Simulation summary

We ran r2SCAN+rVV10 on ZnEt2 adsorbed on bare RuAl(110) (molecularly adsorbed at 1.00 per nm²) (remark: at best metastable, as a reacted form is lower in r2SCAN+rVV10) and found that its closest bonding distance of adsorbate Zn to surface Ru is 2.64 Å, its closest bonding distance of adsorbate Zn to surface Al is 2.57 Å, its closest bonding distance of adsorbate C to surface Ru is 2.46 Å, its closest bonding distance of adsorbate H to surface Ru is 2.01 Å, its largest change in Zn-C bond length on adsorption is 0.077 Å and its largest change in C-H bond length on adsorption is 0.033 Å.